Computed values

orthorhombic Pd4Te [Fdd2]; r2SCAN; CIE 1976 lightness: 80; redness (a*): -2; b* value: 6; CIE 1976 a,b chroma: 6